Calculations on tetragonal sodium lead arsenide (NaPbAs) (P4/nmm) with RPBE yield a DOS near EF (about ±0.2 eV) of 0.326 states/eV per atom. Calculations on CoNiGeSi (P4mm) (-1.5% biaxial strain in the (100) plane) with DFT (LDA) yield a DOS near EF (about ±0.2 eV) of 0.496 states/eV per atom, an average electron speed at the Fermi level of 3.367 10⁵ m/s, an energy difference ΔE with respect to the unstrained lattice of 2.676 meV per atom and an average in-plane stress (σxx + σyy)/2 (tensile > 0) of -2.422 GPa. With vdW-DF-cx, we obtain for orthorhombic Ni-Zn-Pb compound Ni₃Zn₃Pb₂ (Pmm2) (lattice parameters set to Ni₃Zn₃Sn₂ values) a DOS near EF (about ±0.2 eV) of 0.421 states/eV per atom. Calculations on D022 Ni₃V with DFT-PBEsol yield a DOS near EF (about ±0.2 eV) of 0.659 states/eV per atom and an average electron speed at the Fermi level of 2.740 10⁵ m/s. With DFT-PBEsol, we obtain for RuAgCuIn (Pmmm) a DOS near EF (about ±0.2 eV) of 0.741 states/eV per atom and an average electron speed at the Fermi level of 3.356 10⁵ m/s. With DFT-PBEsol, we obtain for monoclinic CGe (Cm) (+2.4% strain along the [010] axis, no transverse cell relaxation) a DOS near EF (about ±0.2 eV) of 0.171 states/eV per atom, an energy difference ΔE with respect to the unstrained lattice of 6.247 meV per atom and a uniaxial stress (+ tensile, − compressive) of 7.335 GPa. Calculations on InAgSe (P4/mmm) (at 15 GPa) with MS2 yield a DOS near EF (about ±0.2 eV) of 0.320 states/eV per atom and an average electron speed at the Fermi level of 8.494 10⁵ m/s. Calculations on trigonal bismuth vanadium carbide (BiVC₂) (P3m1) with PBE+D3(BJ) yield a DOS near EF (about ±0.2 eV) of 0.492 states/eV per atom. With rev-vdW-DF2, we obtain for trigonal MoNbSe₃Te (P3m1) (+2% biaxial strain parallel to (0001), zero out-of-plane strain) a DOS near EF (about ±0.2 eV) of 0.568 states/eV per atom, an energy difference ΔE with respect to the unstrained lattice of 9.045 meV per atom and an average in-plane stress (σxx + σyy)/2 (tensile > 0) of 3.369 GPa. Calculations on hexagonal hafnium niobium phosphide (HfNbP₂) (P6̄m2) (+1.5% strain along the [11̄00] axis, no transverse cell relaxation) with DFT-PBE yield a DOS near EF (about ±0.2 eV) of 0.427 states/eV per atom. Calculations on orthorhombic iron gallium aluminum boride (Fe₄GaAlB₄) (Cmmm) (spins antiparallel between neighbouring (001) planes) with DFT-PBEsol yield a DOS near EF (about ±0.2 eV) of 0.596 states/eV per atom and a largest single-site spin moment (m_max) of 1.326 μ_B. With DFT-PBE, we obtain for WNbAlC (P-3m1) a DOS near EF (about ±0.2 eV) of 0.415 states/eV per atom. With DFT-PBE, we obtain for tetragonal cobalt zirconium silicide (Co₂ZrSi₂) (I4/mmm) a DOS near EF (about ±0.2 eV) of 0.532 states/eV per atom, a directionally averaged bare plasma frequency of 4.301 eV, a ħω_p,ab of 3.595 eV, a free-carrier plasma energy in the c direction of 5.445 eV, a ρ0λ averaged over transport directions of 12.59 10⁻¹⁶ Ω m² and a ρλ perpendicular to the c-axis of 16.66 10⁻¹⁶ Ω m². With optB88-vdW, we obtain for TiSnSe4 (P2/m) (-3% biaxial strain in the (100) plane) a DOS near EF (about ±0.2 eV) of 0.258 states/eV per atom. With DFT-PBE, we obtain for trigonal CN₃Nb₄ (P3̄m1) ((112̄0) in-plane biaxial strain of -0.8%) a DOS near EF (about ±0.2 eV) of 0.306 states/eV per atom, an energy difference ΔE with respect to the unstrained lattice of 2.825 meV per atom and an average in-plane stress (σxx + σyy)/2 (tensile > 0) of -5.236 GPa. With PW91, we obtain for orthorhombic silver copper nickel germanide (Ag₄CuNiGe₂) (Pmm2) (lattice parameters set to Ag₄CuNiSn₂ values) a DOS near EF (about ±0.2 eV) of 0.361 states/eV per atom. With DFT-PBE, we obtain for a two-dimensional structure of tin copper oxide (SnCuO₂) (remark: doubtful) a DOS near EF (about ±0.2 eV) of 0.268 states/eV per atom. Calculations on trigonal Mn-Fe-Co-Ni compound MnFeCo₄Ni₂ (P3m1) ((0001) in-plane biaxial strain of -1%) with DFT (LDA) yield a DOS near EF (about ±0.2 eV) of 1.324 states/eV per atom, a spin polarization near EF of -14.89 % and a largest single-site spin moment (m_max) of 1.921 μ_B. Calculations on B2 AlPd (Pm3̄m) (at 5 GPa) with rSCAN yield a DOS near EF (about ±0.2 eV) of 0.294 states/eV per atom and an average electron speed at the Fermi level of 10.54 10⁵ m/s. Calculations on rock-salt SSc ((001) in-plane biaxial strain of -1%) with DFT-PBEsol yield a DOS near EF (about ±0.2 eV) of 0.495 states/eV per atom, an average electron speed at the Fermi level of 7.600 10⁵ m/s, an energy difference ΔE with respect to the unstrained lattice of 3.289 meV per atom and an average in-plane stress (σxx + σyy)/2 (tensile > 0) of -3.049 GPa. Calculations on monoclinic molybdenum rhenium sulfide (MoReS₄) (Pm) (uniaxial strain ∥ [100]: -0.5%) with PW91 yield a DOS near EF (about ±0.2 eV) of 0.520 states/eV per atom. Calculations on cubic Fe-Ru compound FeRu (Pm3̄m) with DFT-PBEsol (remark: doubtful) yield a DOS near EF (about ±0.2 eV) of 1.373 states/eV per atom. With DFT (LDA), we obtain for rhombohedral AsGaInSb (R3m) a DOS near EF (about ±0.2 eV) of 0.109 states/eV per atom. With DFT-PBE, we obtain for cubic tungsten selenide (WSe₃) (Pm3̄m) a DOS near EF (about ±0.2 eV) of 0.731 states/eV per atom and an average electron speed at the Fermi level of 5.696 10⁵ m/s. Calculations on tetragonal Mo-Co-Ni-Cu compound MoCoNiCu (I4̄m2) (shear strain of +1.5% between the [110] and [001] directions) with DFT (LDA) yield a DOS near EF (about ±0.2 eV) of 0.804 states/eV per atom and an average electron speed at the Fermi level of 2.768 10⁵ m/s. Calculations on orthorhombic hafnium vanadium nitride (HfV₄N₅) (Immm) with DFT-PBEsol yield a DOS near EF (about ±0.2 eV) of 0.663 states/eV per atom. With PBE+U, we obtain for tetragonal zinc titanium manganese oxide (Zn₂TiMnO₆) (P4/mmm) (remark: doubtful) a DOS near EF (about ±0.2 eV) of 0.175 states/eV per atom and a spin polarization near EF of 17.43 %. Calculations on InSn3 (Fm-3m) (-0.8% uniaxial strain along [111]) with DFT (LDA) yield a DOS near EF (about ±0.2 eV) of 0.557 states/eV per atom. Calculations on YHfRu2 (P4/mmm) (-1.2% biaxial strain in the (001) plane) with rVV10 yield a DOS near EF (about ±0.2 eV) of 0.400 states/eV per atom and an average electron speed at the Fermi level of 7.030 10⁵ m/s. Calculations on hexagonal tungsten molybdenum nitride (W₄MoN₅) (P6̄m2) (uniaxial strain ∥ [0001]: +3%) with r2SCAN+rVV10 yield a DOS near EF (about ±0.2 eV) of 0.550 states/eV per atom. Calculations on NiAs-type MnTe (uniaxial strain ∥ [0001]: -3%) with DFT-PBE (remark: doubtful) yield a DOS near EF (about ±0.2 eV) of 0.201 states/eV per atom. With rSCAN, we obtain for Ti2PdNiSi4 (Pm) (+6.75% shear strain between [010] and [001]) a DOS near EF (about ±0.2 eV) of 0.288 states/eV per atom.